Calculated properties

r2SCAN+rVV10 gives a surface O atom (bonded to H and Hf, and to Hf of the adsorbate; donating an H bond to O; 0.3 Å above the adsorbate-free surface's top heavy atom) beside intact adsorbed Hf(OMe)4 on hydroxylated monoclinic HfO2(-111), with 2.3 terminal OH and 2.3 bridging OH per nm² (coverage 0.76 per nm²) (remark: a bond of the surface opens) a r(O-H) of 0.97 angstrom, a r(O-Hf) of 2.21 angstrom, an O–Hf bond length to the adsorbate of 2.06 angstrom and a H···O hydrogen-bond length (as donor) of 2.08 angstrom.